Computed values

CuZn (R-3m), neutral vacant Cu site (Va_Cu), periodic cell with 32 atoms
functional: PBEsol
electronic density of states near the Fermi level (within about 0.4 eV): 0.281 states/eV per atom

CrB-type CaSi, neutral O interstitial (O_i), periodic cell with 32 atoms
functional: PBE
electronic density of states near the Fermi level (within about 0.4 eV): 0.383 states/eV per atom

η-Hf3N2, substitutional Zr on the Hf site (Zr_Hf) (3-fold site), on 1 of 21 sublattice sites
functional: r2SCAN
electronic density of states near the Fermi level (within about 0.4 eV): 0.305 states/eV per atom

ZrN (P63/mmc), neutral vacant Zr site (Va_Zr), periodic cell with 36 atoms
functional: LDA
electronic density of states near the Fermi level (within about 0.4 eV): 0.283 states/eV per atom

RuMo3Si8 (Cmmm)
functional: r2SCAN
electronic density of states near the Fermi level (within about 0.4 eV): 0.294 states/eV per atom

ThCr2Si2-type BaCo2As2
functional: r2SCAN
electronic density of states near the Fermi level (within about 0.4 eV): 0.653 states/eV per atom
electron spin polarization in an energy window around EF: 17.91 %
maximum local spin moment: 0.642 μB

TaWMoN3 (R3), neutral Mo-on-Ta antisite defect (Mo_Ta), periodic cell with 24 atoms
functional: MS2
electronic density of states near the Fermi level (within about 0.4 eV): 0.488 states/eV per atom

TaWMo5P7 (P3m1), neutral vacant Mo site (Va_Mo) (site 4 of 5), periodic cell with 42 atoms
functional: r2SCAN
electronic density of states near the Fermi level (within about 0.4 eV): 0.391 states/eV per atom

Hf2TiVO8 (Cmm2), neutral vacant O site (Va_O) (site 2 of 4), periodic cell with 24 atoms
functional: PBE
remark: doubtful
electronic density of states near the Fermi level (within about 0.4 eV): 0.279 states/eV per atom
electron spin polarization in an energy window around EF: 96.65 %

Nb3B2 (P4/mbm)
functional: PBE
electronic density of states near the Fermi level (within about 0.4 eV): 0.324 states/eV per atom

L12 PtNi3
functional: PBEsol
electronic density of states near the Fermi level (within about 0.4 eV): 1.494 states/eV per atom
electron spin polarization in an energy window around EF: -51.06 %
G_VRH: 101.6 GPa
Young's modulus (Voigt–Reuss–Hill average): 266.4 GPa
C11: 317.9 GPa
C12: 193.1 GPa

Ga2NP (R3m), neutral H interstitial (H_i), periodic cell with 28 atoms
functional: MS2
remark: doubtful
electronic density of states near the Fermi level (within about 0.4 eV): 0.088 states/eV per atom